{"formula": "K4NiPdS4", "sg": "C2/m, No. 12", "case": "-1.2% equibiaxial strain in (001)", "xc": "r2SCAN meta-GGA", "strain energy per atom [meV/atom]": 1.473, "⟨σ_∥⟩ (tension positive) [GPa]": -0.773}
{"formula": "LiLa2RuO6", "sg": "C2/m, No. 12", "case": "-3.6% (001) biaxial strain, out-of-plane dimension fixed", "xc": "SevenNet-l3i5 (machine-learned potential)", "strain energy per atom [meV/atom]": 24.97, "⟨σ_∥⟩ (tension positive) [GPa]": -9.669}
{"formula": "C5H13N3O3", "sg": "P-1, No. 2", "case": "-1% equibiaxial strain in (001)", "xc": "r²SCAN+rVV10", "strain energy per atom [meV/atom]": 0.322, "⟨σ_∥⟩ (tension positive) [GPa]": -0.442}
{"formula": "Au9InSn2", "sg": "P-6m2", "case": "-3% biaxial strain in the (0001) plane", "xc": "DFT (PBEsol)", "remark": "doubtful", "strain energy per atom [meV/atom]": -0.192}